FrAgSnCl₂F₄ (space group C2) by r2SCAN+SOC -> volume 25.7 Å³ per atom
famatinite Cu3SbS4 (space group I-42m), I substituting for S, 1 in 16 by r2SCAN meta-GGA -> density of states within about 0.4 eV of the Fermi level 0.299 states/eV per atom
MgYCu2 (space group Fm-3m), Ti substituting for Y, 1 in 8 by r2SCAN+SOC (remark: doubtful: it includes the strain energy of another functional's geometry) -> substitution energy 0.31 eV
CsH₄MnO₂F₄ (space group C2/c) by DD-RSH-CAM -> computed gap between filled and empty levels 9.003 eV, largest spin moment on one atom 3.855 μB
Rb₅AgAs₂ (space group R3̄m) by HSE06 hybrid DFT -> mean electron mass 0.19 electron masses
AuAg₂ (space group I4/mmm), copper substitutional on silver (CuAg), 1 in 18 by DFT (PBEsol) -> density of states within about 0.4 eV of the Fermi level 0.268 states/eV per atom
Ru₅Rh (space group P6̄m2), (112̄0) facet, 4.0 Å film by DFT (PBEsol) -> surface energy 3.51 J/m²
MgHfAs₂ (space group R3̄m), (101̄0) facet, 5.5 Å film by TM -> ionization potential 4.10 eV
WMo₂S₆ (space group Cm), nanosheet, 2 layers by SevenNet-l3i5+D3(BJ) (machine-learned potential) -> cleavage energy 0.56 J/m²
SrY₂S₃ (space group P3̄m1), (112̄0) facet, 7.9 Å film by HSE06 hybrid DFT -> computed band gap 0.00 eV
Ta2SiGe (space group Pmm2) by DFT (PBEsol) -> density of states within about 0.4 eV of the Fermi level 0.383 states/eV per atom
TiVAl₂ (space group P4/mmm), hafnium substitutional on titanium (Hf_Ti), 1 in 9 by HSE12s -> density of states within about 0.4 eV of the Fermi level 0.431 states/eV per atom
PdNi₂Sn (space group P4/mmm) by HSE06 hybrid DFT -> elastic constant C33 236.3 GPa, elastic constant C44 92.70 GPa, Poisson's ratio (Hill average) 0.315
MgRh₃In₂ (space group P3̄m1) by DFT (PBEsol) -> lowest optical phonon at the zone centre (negative if imaginary) 116.4 cm⁻¹
Sc₃IrO (space group R3̄c) by SevenNet-0 (machine-learned potential) -> volume 15.4 Å³ per atom
elemental tantalum (space group Im3̄m), (001) facet, 11.5 Å film by SCAN+rVV10 -> density of states within about 0.2 eV of the Fermi level 1.036 states/eV per atom
Ti8Al5Ga (space group Immm) by vdW-DF2 -> density of states within about 0.4 eV of the Fermi level 0.695 states/eV per atom
Pd₃AuTe₈ (space group C2/m) by r2SCAN+rVV10+SOC -> density of states within about 0.4 eV of the Fermi level 0.499 states/eV per atom
Li₂TlAsI₆ (space group R3̄), (112̄0) facet, 10.8 Å film by r2SCAN meta-GGA -> ionization potential 6.36 eV
MgSc₂B₆, thin film exposing the (101̄0) face, about 14 Å thick ({11-20} on the underlying hexagonal axes) by r2SCAN meta-GGA -> density of states within about 0.2 eV of the Fermi level 0.206 states/eV per atom
Rb₂Li₂PbO₄ (space group C2/m), (010) facet, 6.9 Å film by r2SCAN meta-GGA -> surface energy 0.91 J/m²
K₂Cd₂SSe₂ (space group C2/m) by SevenNet-l3i5 (machine-learned potential) -> bulk modulus 18 GPa
CsKSiH₆ (space group F4̄3m), neutral missing cesium atom (VCs), 72-atom cell, from the pure elements by r2SCAN meta-GGA -> defect formation energy 3.89 eV
CdI2-type vanadium dibromide (space group P3̄m1), nanosheet, 4 layers by rVV10 (remark: not the ground state) -> cleavage energy 0.31 J/m²
HfTiSb (space group P4/nmm), indium substitutional on antimony (InSb), 1 in 8 by DFT (PBEsol) -> substitution energy 1.21 eV
Mg₇PTe₈ (space group Fmm2), close pair by r2SCAN meta-GGA -> interaction energy of the pair (negative for attraction) -0.965 eV
ZrBrCl, nanosheet by r2SCAN meta-GGA (remark: doubtful) -> electron affinity 3.07 eV
MgAu₃Cu (space group C2/c), lead substitutional on magnesium (PbMg), 1 in 6 by OFR2 (remark: doubtful: it includes the strain energy of another functional's geometry) -> substitution energy 1.76 eV
Ba₂ZrFeO₆ (space group I4/mmm), neutral missing oxygen atom (VO), 30-atom cell by r2SCAN meta-GGA -> density of states within about 0.4 eV of the Fermi level 0.109 states/eV per atom, spin polarisation near the Fermi level 98.82 %, net spin moment of the cell 14 μB, largest spin moment on one atom 3.888 μB
AgCu₂ (space group I4/mmm) by r2SCAN+D4 -> density of states within about 0.4 eV of the Fermi level 0.273 states/eV per atom
MoIrAl (space group Imma) by GAM -> density of states within about 0.2 eV of the Fermi level 0.751 states/eV per atom
Ag₂AuVS₄ (space group I4̄2m), (100) facet, 13.8 Å film by DFT (PBEsol) -> mean distance to the nearest neighbour 2.265 Å, distance between the film's outermost nuclei 14.08 Å, shortest distance between two atoms 2.104 Å